Task: estimate the HSE06 on r2SCAN geometries result for an O atom (bonded to 1 Ga and 3 Zn at 1.96 to 2.08 Å) in low-density a-InGaZnO₄ (ρ = 4.75 g/cm³) (quenched sample no. 4, free of defects) (remark: such values missed their lab check; a learned potential made the glass).
Answer: quadrupole coupling C_Q of ¹⁷O 1.65 MHz